Calculated properties

ωB97M-V/SMD//B3LYP-D4 with no outer waters run on [VO2(H2PO4)(OH)]- in aqueous media, tetrahedral, singlet, ligand bound by 1 phosphoryl O, protonated at phosphoryl O ×2; ligand, in any protonation state: phosphate finished: Wiberg bond order from V to the ligand's phosphoryl O = 0.55, lowest Wiberg bond order from V to oxo = 1.69, highest Wiberg bond order from V to oxo = 1.76, Wiberg bond order from V to hydroxide = 0.84